First-principles data

Within DFT-r2SCAN, the (111) surface of MoZn (Fd-3m) is found to have a surface energy of 1.41 J/m².
Within DFT-r2SCAN, the (001) face of Ga4Zn4Hf3 (Immm) is found to have a surface energy of 1.37 J/m².
The (012) face of Pd2LaLi (Pmmn) was studied in DFT-r2SCAN, where its surface energy equals 0.91 J/m².
The (201) face of NbZr2Si2 (P4/mbm) was studied in DFT-r2SCAN, where its surface energy equals 2.17 J/m².
The (015) face of MnWB2 (Amm2) was studied in DFT-r2SCAN, where its surface energy equals 3.26 J/m².
Within r²SCAN+rVV10, the (0001) surface of Sc5Te3 (P63/mcm) is found to have a surface energy of 0.94 J/m².
The (10-11) face of Co7ZrY (R-3m) (another cut) was studied in DFT-r2SCAN, where its surface energy equals 2.06 J/m².
The (211) face of CsSH (I4/m) was studied in r²SCAN+rVV10, where its surface energy equals 0.27 J/m².
Within r²SCAN+rVV10, the (112) face of SnGeS4 (I-4) is found to have a surface energy of 0.50 J/m².
Within DFT-r2SCAN, the (211) face of Al15Y16SiO48 (P-1) is found to have a surface energy of 1.61 J/m².
The (001) face of Ga2Au2Te3Se (C2) was studied in r²SCAN+rVV10, where its surface energy equals 0.33 J/m².
The (105) surface of GdCo2Si2 (I4/mmm) was studied in DFT-r2SCAN, where its surface energy equals 1.87 J/m².
The (110) face of SnZnCu2SeS3 (P1) was studied in DFT-r2SCAN (remark: may be polar), where its surface energy equals 0.49 J/m².
Within DFT-r2SCAN, the (10-1) face of Tm8Pb15GeSb8O48 (P1) is found to have a surface energy of 0.80 J/m².
The (001) face of SnAu2SrS4 (C2221) was studied in DFT-r2SCAN, where its surface energy equals 0.32 J/m².
Within DFT-r2SCAN, the (010) face of InTm2Te (Cmcm) is found to have a surface energy of 0.39 J/m².
The (112) surface of Ti6ON2 (Pnnm) was studied in r²SCAN+rVV10, where its surface energy equals 2.74 J/m².
The (001) face of Ir2SrSi2 (I4/mmm) was studied in DFT-r2SCAN, where its surface energy equals 1.14 J/m².
Within DFT-PBEsol, the (100) face of HfSc5N4 (C2/m) is found to have a surface energy of 1.24 J/m².
Within DFT-r2SCAN, the (221) face of AlY3O6 (Cmc21) (remark: may be polar) is found to have a surface energy of 1.33 J/m².
Within DFT-PBEsol, the (131) surface of La6As5Se (C2/m) is found to have a surface energy of 0.66 J/m².
Within DFT-r2SCAN, the (201) face of Be2AuTi2 (P4/mbm) is found to have a surface energy of 2.37 J/m².
The (0001) face of Ni8Co (P-3m1) was studied in DFT-r2SCAN, where its surface energy equals 2.04 J/m².
Within RPBE, the (10-14) face of AgGeAsSe (R3m) is found to have a surface energy of 0.13 J/m².
Within DFT-r2SCAN, the (110) surface of TaRuPd2 (I4/mmm) is found to have a surface energy of 2.38 J/m².
The (201) face of Ta2Ti2C3 (C2/m) was studied in DFT-r2SCAN, where its surface energy equals 2.42 J/m².
Within DFT-r2SCAN, the (12-32) face of Ir2MoTi3 (P-3m1) is found to have a surface energy of 3.00 J/m².
The (0001) face of HoPr3O6 (R-3) was studied in DFT-r2SCAN, where its surface energy equals 1.21 J/m².
The (001) surface of ZrCdZn2 (P4/mmm) was studied in DFT-r2SCAN, where its surface energy equals 1.39 J/m².
Within DFT-r2SCAN, the (010) face of TaTi2C3 (Pnma) is found to have a surface energy of 1.73 J/m².
Within r²SCAN+rVV10, the (001) face of Ru2SrSb2 (I4/mmm) is found to have a surface energy of 0.84 J/m².
The (221) surface of Gd2MoO6 (C2/c) was studied in r²SCAN+rVV10, where its surface energy equals 1.09 J/m².